Calculated properties

Formula & Space group & System & Functional & Result \\
\hline
Ag$_3$Sn(100) & Imm2, No. 44 & d$_{slab}$ = 9.4 Å & DFT (r2SCAN) & E$_{surf}$ 0.72 J/m2 \\
CaCu$_4$Zn$_4$ & - & thin film exposing the (101) face, film thickness ~11 Å, plane indexed on the ordered lattice, Mn replacing the outermost Cu atoms & hybrid DFT (HSE06) & near-Fermi-level density of states (DOS, window half-width ≈ 0.2 eV) 0.355 states/eV per atom; spin polarization near E$_F$ -3.91 %; largest local magnetic moment (spin contribution) 4.458 μB \\